Computed values

compound	symmetry	system	functional	remark	defect formation energy [eV]
NbTaHf$_2$C$_4$	R-3m, rhombohedral	V$_{Ta}^{0}$, vs. pure elements, 32 atoms/cell	DFT-HSE06	doubtful: it includes the strain energy of another functional's geometry	7.60